tetragonal HfPd<sub>5</sub>In<sub>4</sub> (#123), (1 1 0) facet, 9.4 Å slab
functional: DFT (r2SCAN)
mean nearest-neighbour (NN) spacing: 2.753 Å
z<sub>max</sub> − z<sub>min</sub> of the slab's atomic positions: 7.400 Å
shortest interatomic distance d<sub>min</sub>: 2.672 Å

cubic nickel disilicide (#225), (3 1 1) facet, 9.8 Å slab
functional: DFT (r2SCAN)
mean nearest-neighbour (NN) spacing: 2.286 Å
z<sub>max</sub> − z<sub>min</sub> of the slab's atomic positions: 8.747 Å
shortest interatomic distance d<sub>min</sub>: 2.246 Å

La6In2Al (P-62m), (10-10) surface, 21.9 Å film
functional: DFT (r2SCAN)
mean nearest-neighbour (NN) spacing: 3.269 Å
z<sub>max</sub> − z<sub>min</sub> of the slab's atomic positions: 20.25 Å
shortest interatomic distance d<sub>min</sub>: 3.193 Å

tetragonal La<sub>5</sub>PSe<sub>4</sub> (#139), (1 0 0) facet, 8.5 Å slab
functional: DFT (r2SCAN)
mean nearest-neighbour (NN) spacing: 2.962 Å
z<sub>max</sub> − z<sub>min</sub> of the slab's atomic positions: 6.688 Å
shortest interatomic distance d<sub>min</sub>: 2.828 Å

rhombohedral RhCo<sub>5</sub>Ni (#160), (11-20) facet, 6.3 Å slab
functional: DFT (PBEsol)
mean nearest-neighbour (NN) spacing: 2.361 Å
z<sub>max</sub> − z<sub>min</sub> of the slab's atomic positions: 5.185 Å
shortest interatomic distance d<sub>min</sub>: 2.311 Å

monoclinic Cs<sub>4</sub>PtO<sub>4</sub> (#12), (0 1 0) facet, 9.9 Å slab
functional: DFT (r2SCAN)
mean nearest-neighbour (NN) spacing: 2.332 Å
z<sub>max</sub> − z<sub>min</sub> of the slab's atomic positions: 9.117 Å
shortest interatomic distance d<sub>min</sub>: 1.877 Å

geikielite (magnesium titanate) (#148), (10-11) facet, 12.5 Å slab
functional: hybrid DFT (HSE06)
mean nearest-neighbour (NN) spacing: 1.866 Å
z<sub>max</sub> − z<sub>min</sub> of the slab's atomic positions: 11.89 Å
shortest interatomic distance d<sub>min</sub>: 1.728 Å

RuCuZn<sub>2</sub>, (110)-oriented film, thickness ≈ 8 Å, Pd substituted for the outermost Cu
functional: DFT (PBEsol)
mean nearest-neighbour (NN) spacing: 2.530 Å
thickness between the outermost atoms: 6.653 Å
substituent–host NN distance in the slab: 2.595 Å